- CdZnS2 in P-4m2: r²SCAN ρ_calc 4.50 g cm⁻³, energy above the lowest-energy combination of other phases 20 meV per atom, cohesive energy 2.99 eV per atom
- monoclinic Cu₂SiS₃: r²SCAN ρ_calc 4.00 g cm⁻³, energy above the lowest-energy combination of other phases 6 meV per atom, cohesive energy 4.10 eV per atom; vs experiment: density 3.63 g/cm³ (low-temperature)
- Co₇Ni₆ in R3̄m: r²SCAN ρ_calc 8.80 g cm⁻³, energy above the lowest-energy combination of other phases 162 meV per atom, cohesive energy 4.55 eV per atom, D(EF) 0.89 per eV per atom
- CsNi₄Sb₂ in R3̄m: r²SCAN ρ_calc 7.04 g cm⁻³, energy above the lowest-energy combination of other phases 19 meV per atom, cohesive energy 3.71 eV per atom, D(EF) 0.73 per eV per atom
- delafossite CuFeO₂: r2SCAN+U ρ_calc 5.50 g cm⁻³, energy above the lowest-energy combination of other phases 12 meV per atom; vs experiment: density 5.41 g/cm³ (delafossite, natural mineral)
- Y₃Ge₇ in Cmmm: r²SCAN ρ_calc 6.22 g cm⁻³, energy above the lowest-energy combination of other phases 89 meV per atom, cohesive energy 4.48 eV per atom, D(EF) 0.29 per eV per atom
- Zr₂CS MAX phase in P6₃/mmc: r²SCAN ρ_calc 6.06 g cm⁻³, energy above the lowest-energy combination of other phases -55 meV per atom, cohesive energy 7.04 eV per atom, D(EF) 0.17 per eV per atom; vs experiment: density 6.2 g/cm³
- MoB₃ in R3̄m: r²SCAN ρ_calc 5.83 g cm⁻³, energy above the lowest-energy combination of other phases -1 meV per atom, cohesive energy 6.37 eV per atom, D(EF) 0.11 per eV per atom
- MoOs₃ in P6₃/mmc: r²SCAN ρ_calc 19.26 g cm⁻³, energy above the lowest-energy combination of other phases -7 meV per atom, cohesive energy 7.55 eV per atom, D(EF) 0.77 per eV per atom
- AgZn3GaS5 in P1: r²SCAN ρ_calc 4.36 g cm⁻³, energy above the lowest-energy combination of other phases 13 meV per atom, cohesive energy 3.32 eV per atom
- Ba₈O₇ in Fm3̄m: optB86b-vdW ρ_calc 5.96 g cm⁻³, energy above the lowest-energy combination of other phases 48 meV per atom, D(EF) 0.22 per eV per atom
- Ca₃In₂O₆ in Pmc2₁: r²SCAN ρ_calc 5.08 g cm⁻³, energy above the lowest-energy combination of other phases 30 meV per atom, cohesive energy 5.14 eV per atom
- AcHgIn in C2/m: r²SCAN ρ_calc 10.12 g cm⁻³, energy above the lowest-energy combination of other phases 35 meV per atom, cohesive energy 2.74 eV per atom, D(EF) 0.49 per eV per atom
- Sr₂FeTaO₆ in P2₁/c: r²SCAN ρ_calc 6.74 g cm⁻³, energy above the lowest-energy combination of other phases -30 meV per atom, cohesive energy 6.27 eV per atom
- Sr₂Ni₃Si₂ in Pmma: r²SCAN ρ_calc 5.09 g cm⁻³, energy above the lowest-energy combination of other phases 63 meV per atom, cohesive energy 4.30 eV per atom, D(EF) 0.62 per eV per atom
- La₂PbO in R3̄m: HSE06 ρ_calc 8.34 g cm⁻³, energy above the lowest-energy combination of other phases 267 meV per atom
- NaTi(HPO4)(PO4) in Pc: r2SCAN+U ρ_calc 2.98 g cm⁻³
- Sc₂BiO in P4/nmm: r²SCAN ρ_calc 6.98 g cm⁻³, energy above the lowest-energy combination of other phases 53 meV per atom, cohesive energy 5.29 eV per atom, D(EF) 0.46 per eV per atom
- Ba₂CuScO₄ in P4/mmm: r2SCAN+U+rVV10 ρ_calc 5.53 g cm⁻³, energy above the lowest-energy combination of other phases -38 meV per atom
- MoBe in Cmcm: r²SCAN ρ_calc 7.54 g cm⁻³, energy above the lowest-energy combination of other phases 25 meV per atom, cohesive energy 4.94 eV per atom, D(EF) 0.17 per eV per atom
- PbSnTeO₆ in P3̄1c: r²SCAN ρ_calc 6.86 g cm⁻³, energy above the lowest-energy combination of other phases -13 meV per atom, cohesive energy 4.25 eV per atom
- Mg₂InSbO₆ in R3: r²SCAN ρ_calc 5.65 g cm⁻³, energy above the lowest-energy combination of other phases -3 meV per atom, cohesive energy 4.79 eV per atom; vs experiment: Mg2InSbO6 (rhombohedral Mg3TeO6 type, R-3): density 5.43 g/cm³ (X-ray density)
- Mg2Ga2SeS4 in P-3m1: vdW-DF3-opt2 ρ_calc 3.51 g cm⁻³, energy above the lowest-energy combination of other phases 42 meV per atom
- B2 ScPd: r²SCAN ρ_calc 7.03 g cm⁻³, energy above the lowest-energy combination of other phases -66 meV per atom, cohesive energy 4.97 eV per atom, D(EF) 0.60 per eV per atom